Simulation summary

Sc₈SiAs₃Te₄ (R3̄m, #166), neutral As vacancy, supercell size: 32 atoms, reference: pure elements / HSE06 hybrid DFT (remark: doubtful: it includes the strain energy of another functional's geometry) / defect formation energy 4.3 eV
Sr2AgCu3P4 (P-4m2), neutral P vacancy (site 2 of 3), 30-atom cell, from the pure elements / MACE-MPA-0 (machine-learned potential) / defect formation energy 0.2 eV
Sc₃SiSe₂ (C2/c, #15), neutral interstitial H atom, supercell size: 36 atoms, reference: pure elements / DFT (PBEsol) / defect formation energy 0.2 eV
SrIrIn₆ intermetallic (Pmma, #51), neutral Sr-on-In antisite (site 1 of 5), supercell size: 32 atoms, reference: pure elements / DFT (PBEsol) / defect formation energy 0.7 eV
CdZn2SeTe2 (I-4m2), neutral Zn vacancy, 30-atom cell, from the pure elements / r2SCAN meta-GGA / defect formation energy 2.9 eV
HfSn3S5Se3 (Pm), neutral S vacancy (site 2 of 5), 36-atom cell, from the pure elements / rVV10 / defect formation energy 2.3 eV
Ti₂NAs (R3m, #160), neutral Ti vacancy (site 1 of 2), supercell size: 28 atoms, reference: pure elements / DFT (PBEsol) / defect formation energy 3.9 eV
SnSi₄ (tin silicide) (I4̄m2, #119), neutral Si-on-Sn antisite, 30-atom supercell, Sn-rich conditions / DFT (PBEsol) / defect formation energy -0.5 eV
Cd₃Zn₂S₄Te (Imm2, #44), neutral Cd vacancy (site 1 of 3), supercell size: 30 atoms, reference: pure elements / vdW-DF2 (remark: doubtful: it includes the strain energy of another functional's geometry) / defect formation energy 1.3 eV
In₁₂SnBi₃ intermetallic (P4/mmm, #123), neutral In vacancy (site 5 of 5), supercell size: 32 atoms, reference: pure elements / DFT (PBEsol) / defect formation energy 0.3 eV
YPtPdIn intermetallic (P6₃mc, #186), neutral native Pd interstitial, supercell size: 32 atoms, reference: pure elements / optB88-vdW (remark: doubtful: it includes the strain energy of another functional's geometry) / defect formation energy -0.1 eV
TiNb₁₅ intermetallic (Pm3̄m, #221), neutral Nb vacancy (site 2 of 4), 32-atom supercell, Nb-rich conditions / DFT (PBEsol) / defect formation energy 2.7 eV